compound	space group	system	theory	remark	result
the reaction HCOOH* → COOH* + H* on Rh(211) precovered with 1.7 (Cp) per nm²	-	1.78 nm² cell	harmonic transition-state theory on r²SCAN+rVV10//rev-vdW-DF2	the same calculation in rev-vdW-DF2 missed its lab check on clean surfaces' barriers; the barrier may be too high, as the path starts above the reactants' lowest state; the layer rearranges into a higher form than its reference, and a lower one may exist; the search may have missed a lower arrangement of the layer; the saddle is mainly another motion than the bond's breaking; the slab's lower magnetic state isn't used	log10(k1/s⁻¹), forward step, T = 200 °C 8.9; log10(k1/s⁻¹), forward step, T = 300 °C 9.5; log10(k1/s⁻¹), forward step, T = 400 °C 9.9; log10 of the reverse rate constant in s⁻¹ at 300 °C, per site at unit coverages 1.5
reaction Ru(chd)(CO)3* → Ru(chd)(CO)2* + CO* on Ru(0001) precovered with 7.5 CO per nm²	-	1.59 nm² cell, chd: 1,3-cyclohexadiene	harmonic transition-state theory on RPBE//rev-vdW-DF2	may be too fast, as any rise to the separated fragments isn't counted; the reactant is unbound in this method, so this means little	log10(k1/s⁻¹), forward step, T = 200 °C 10.3; log10(k1/s⁻¹), forward step, T = 300 °C 10.9; log10(k1/s⁻¹), forward step, T = 400 °C 11.3
ScAl3	#221	randomly distributed Ta_Sc substitutional defects, c = 12.0/100 per lattice site, or 48% relative to Sc sites only	PBEsol	-	rms displacement u_rms of atoms from their lattice sites 0.04 angstrom; maximum principal strain relative to the perfect crystal at equal volume, in any cell, ±2 percentage points 0.2 %
coherent, periodic (001) multilayer of perovskite-phase SrZrO3 and BaZrO3	-	1/1 stacking of cation planes, stress-free, space group P21/m, pseudocubic axes a ≤ b, single domain, 0 K, fixed strain	PBEsol	not checked against measurements	out-of-plane εr between E = ±1 MV/cm 45.0; field-induced out-of-plane polarization at 1 MV/cm 3.90 μC/cm²; stored energy density ∫E dP from 0 to 1 MV/cm normal to the layers 1.94 J/cm³
amorphous indium zinc oxide with an atomic In:Zn ratio of 2:1	-	Zn atom (bonded to 4 O; 3.46 Å from the defect) at interstitial H (charge -1; as H on metal; nearest metals Zn at 1.7 Å, In at 1.9 Å, Zn at 2.8 Å, Zn at 3.0 Å and Zn at 3.4 Å)	r2SCAN	such values missed their lab check; a learned potential made the glass; usually not the lowest form at this charge; includes a lasting rearrangement of the glass	⁶⁷Zn NQCC (C_Q) -25.7 MHz; quadrupolar asymmetry parameter ηQ 0.14
AlN(0001), with OH on three in four of the top Al atoms and H2O on the rest	-	C atom (bonded to 3 H and N; one of 8 alike) of intact adsorbed Hf(NMe2)4, coverage 1.00 per nm²	r²SCAN ΔSCF on r²SCAN+rVV10 geometries	not checked against measurements; the slab has an unscreened polarization field; the surface is metastable, as it has a lower form; at best metastable, as a reacted form is lower	C 1s core-level shift (CLS) vs. C bonded to 3 H and N in gas-phase TDMAH, averaged over 8 such atoms -0.64 eV; initial-state C 1s binding energy shift vs. C bonded to 3 H and N in gas-phase Hf(NMe2)4, mean of 8 such atoms 0.31 eV; C 1s core-level shift, final-state (screening) term, referenced to the average over 8 C bound to 3 H and N in gaseous TDMAH -0.95 eV
planar-constrained hexagonal h-AlN with 16.7% of the cations replaced by Zn and 16.7% by Ti	-	film constrained in plane to the (0001) net of the wurtzite phase, equibiaxial strain +3%, alloy modeled by one Al32Zn8Ti8N48 SQS	r2SCAN	the same calculation in HSE06 missed its lab check	calculated energy gap (counting any defect levels) 0.37 eV
Sb2Te3	-	knocked-on antimony atom, tetradymite, CN = 6 (Te), 140-atom cell, T = 0 K, r2SCAN+rVV10 cell parameters, knock-on direction ≈3° off [0001] and 53° off the line to a bonded neighbour, straight path missing the Te atom 4.8 Å ahead by 2.2 Å, E_PKA = 4.38 eV, single trajectory	r²SCAN molecular dynamics	-	ΔE_pot at 82.1 fs (relative to the pristine crystal) 1.90 eV; ΔE_pot at 119.6 fs (relative to the pristine crystal) 2.60 eV; ΔE_pot at 172.1 fs (relative to the pristine crystal) 3.58 eV; ΔE_pot at 254.6 fs (relative to the pristine crystal) 2.30 eV; ΔE_pot at 382.1 fs (relative to the pristine crystal) 2.60 eV; ΔE_pot at 577.1 fs (relative to the pristine crystal) 2.89 eV
amorphous indium gallium zinc oxide with an atomic ratio of In:Ga:Zn = 3:2:1	-	Zn atom (bonded to 5 O at 1.95 to 2.20 Å), defect-free quenched configuration #3	HSE06 on r²SCAN geometries	such values missed their lab check; a learned potential made the glass	⁶⁷Zn NQCC (C_Q) -14.5 MHz
otherwise H-covered diamond(111)	-	reaction BH2* → BH* + H* (decomposition of an adsorbed fragment; the group's H moves to a surface C atom that is two bonds from its site) at two neighbouring top atoms (C-BH2 and bare C), 0.88 nm² cell	r²SCAN+rVV10	-	TS bond length of the new H-C bond 1.48 angstrom; saddle-point distance R(B···H) of the bond broken in the reaction 1.46 angstrom; lower bound on the magnitude of the unstable-mode frequency at the transition state 1484 1/cm
oxygen vacancy (V_O) close to the interface between amorphous Al2O3 and amorphous SiO2	-	5.2 Å into the amorphous Al2O3 from interface 1, total charge 0, reaction: among the atoms of the O vacancy + H2, a step that breaks Al-O, Al-H, Al-H, Al-O, Al-H and Al-O and forms Al-O, Al-O, Al-O and Al-H	HSE06	one path at one site in one model; a more direct path may be much lower; not checked against measurements	forward activation energy 0.58 eV
InGaZnO4 (amorphous, quench rate = 3 K/ps)	-	O atom (bonded to 2 In, 1 Ga and 1 Zn; 2.74 Å from the defect) at an O vacancy (charge +2; the missing O was bonded to 1 In and 1 Ga; nearest metals In at 2.3 Å, Zn at 2.9 Å, Ga at 3.1 Å, In at 3.2 Å and In at 3.3 Å)	r2SCAN	such values missed their lab check; a learned potential made the glass; includes a lasting rearrangement of the glass	¹⁷O quadrupole coupling C_Q (eQV_zz/h) -2.05 MHz; quadrupolar asymmetry parameter ηQ 0.48
reaction AlH3(N(CH3)3)* → AlH3* + N(CH3)3* on Al/Ni-terminated NiAl(110) precovered with 1.2 iPr-amd per nm²	-	1.64 nm² cell, iPr-amd: N,N'-diisopropylacetamidinate	harmonic transition-state theory on RPBE//rev-vdW-DF2	only an estimate, as no saddle converged; may be too fast, as any rise to the separated fragments isn't counted	log10(k1/s⁻¹), forward step, T = 200 °C 8.5; log10(k1/s⁻¹), forward step, T = 300 °C 9.5; log10(k1/s⁻¹), forward step, T = 400 °C 10.2; common logarithm of the reaction probability per surface collision from the gas phase at 300 °C, layer blocking not included -6.2
alpha-quartz SiO2	P3221	Hf on Si's site next to Sn on Si's site, charge +1, spin 1/2, about C1 symmetry, nucleus: Si with 4 O at 1.60 to 1.62 Å, 4.67 Å from the atom with the most spin	HSE06	the isotropic part lacks core polarization	²⁹Si isotropic hf coupling (Axx + Ayy + Azz)/3 0.62 MHz; axial spin-dipolar term b of the ²⁹Si A-tensor (A∥ = a_iso + 2b) -0.12 MHz
monoclinic HfO2	#14	complex of a nitrogen substitutional on oxygen and a nitrogen substitutional on oxygen (NO–NO), first O site 3-coordinate by Hf, mean 2.08 Å, second O site 3-coordinate by Hf, mean 2.08 Å, spin-only moments 0 μB (charge 0) and 1 μB (charge -1), charge -1 in a higher-lying local minimum	HSE06	it has rearranged away from the named sites; one charge is never the lowest (negative U)	total mass-weighted distortion ΔQ (0/-1) 3.83 amu^½ Å; maximum atomic displacement between charge states 0 and -1 0.28 angstrom
amorphous indium gallium oxide with an atomic In:Ga ratio of 1:2	-	O atom (bonded to 2 In and 1 Ga; 2.92 Å from the defect) at interstitial H (charge -1; as a hydroxyl; nearest metals Ga at 2.4 Å, Ga at 2.5 Å, Ga at 2.5 Å, In at 2.9 Å and Ga at 3.2 Å)	HSE06 on r²SCAN geometries	such values missed their lab check; a learned potential made the glass; metals trap two of the electrons, and in HSE06 such forms are almost never as stable as charge +1	¹⁷O quadrupole coupling C_Q (eQV_zz/h) -4.75 MHz
hexagonal BN	-	carbon substitutional on boron (CB), total spin moment of 1 μB in the 0 charge state and 0 μB in the -1 charge state	HSE06	-	acceptor ionization energy (0/-1) 5.38 eV; E_CBM - E(0/-1) 0.16 eV
hydroxylated hexagonal La2O3(0001), with 10.0 OH per nm²	-	etch step *La + *OH + HCl(g) → *La-Cl + H2O(g) (HCl turning OH into H2O), 1.20 nm² surface cell	RPBE//r²SCAN+rVV10	not checked against measurements; a higher saddle may lie on the way; includes a rearrangement after desorption; no saddle was found; the surface has many forms, and lower ones may exist; the surface is metastable, as it has a lower form	overall activation energy (maximum energy rise from any state to any later state, desorption included) 0.00 eV
the reaction AlH(CH3)2* → AlH(CH3)* + CH3* on Al-terminated Al3Ta(110) precovered with 3.6 N(CH3)2 per nm²	-	1.4 nm² cell	r²SCAN+rVV10//rev-vdW-DF2	the same calculation in rev-vdW-DF2 missed its lab check on clean surfaces' barriers; an adsorbed state may be short-lived; the layer rearranges into a higher form than its reference, and a lower one may exist; only an estimate, as no saddle converged	Ea,rev (from separately adsorbed products) 0.74 eV
splitting of the germanium–hydrogen bond of Ge(GeH3)(SiH3)2–H (a cluster mimicking SiGe) by HF dissolved in water	-	reactants plus 3 explicit H2O, etchant conc. 1 M, direct non-adduct route	ωB97M-V/C-PCM//B3LYP-D4	this method missed its lab check; ωB97M-V's barriers for Ge and SiGe are far above those from measured etch rates	overall free-energy barrier ΔG‡ (25 °C, largest climb from the reactants or any earlier minimum) 171.8 kJ/mol; common logarithm of the transition-state theory (TST) rate per bond per second in 1 molar etchant at 25 °C -17.3
O-covered Ir(111) (0.25 ML, fcc sites, 2×2)	-	surface Ir atom (bonded to 9 Ir, and to I of the adsorbate; 1.2 Å below the adsorbate-free surface's top heavy atom; one of 5 alike) beside reacted TiI4 (split into I3Ti (on Ir and O) and I (on Ir)), surface coverage 0.98 nm⁻²	r²SCAN ΔSCF on r²SCAN+rVV10 geometries	its lab check passed, but had no case like this; other products may be lower	binding energy of the Ir 4f7/2 photoemission line (zero at the Fermi level, calibrated using one measured line) 60.44 eV; Ir 4f7/2 binding energy shift relative to the substrate peak -0.37 eV; Ir 4f7/2 BE shift from the substrate line (initial-state part only) -0.44 eV; final-state term of ΔEB(Ir 4f7/2) relative to the substrate peak 0.07 eV
InP	F-43m	In on P's site at the P core of the 90° Shockley partial, Burgers vector 1/6⟨112⟩, line along ⟨110⟩, glide plane (111), core structure: glide set, with the double-period reconstruction, one defect per 16.7 Å of line	HSE06 on r²SCAN geometries	the same calculation in r2SCAN missed its lab check in Si	segregation energy from the bulk (charge state +1) to the dislocation core (charge state 0), Fermi level at mid-gap, sign chosen so that positive means attraction 2.14 eV; segregation energy to the dislocation for charge state 0, sign chosen so that positive means attraction 2.19 eV; segregation energy to the dislocation for charge state -1, sign chosen so that positive means attraction 2.18 eV; segregation energy to the dislocation for charge state -2, sign chosen so that positive means attraction 2.36 eV
splitting of surface-bound SiH2Br2 into surface-bound SiHBr2 and one hydrogen adatom on the molybdenum/silicon-terminated (110) face of tetragonal MoSi2	-	-	RPBE//rev-vdW-DF2	it probably has a faster way to split; no saddle was found on the path	energy of the highest point on the proposed path relative to the adsorbed reactant 0.02 eV; peak energy of the proposed reaction pathway with respect to the gaseous reactant -0.84 eV
H-terminated Si(110) (one H per surface Si atom)	-	ordered monolayer of the alkene C8H8 (Si-H* + R-CH=CH2 → Si-CH2CH2R*, R = phenyl)	r²SCAN+rVV10 on rev-vdW-DF2 geometries	this kind of calculation missed its lab check	optimal packing density in terms of energy per molecule, comparing 3.19 and 4.79 4.79 molecules/nm²